Simulation summary

## LiNbO3 (C2/c, #15), (001)-oriented surface, film 9.8 angstroms in thickness
GGA-PBEsol results
electron affinity (EA): 3.47 eV
measured: LiNbO3 (R3c): electron affinity = 1.5 eV